Simulation summary

With r2SCAN+U, we obtain for Cs16Li16Co7O32P (space group P1) a density of 4.46 g/cm³ and an energy above competing phases of 17 meV/atom.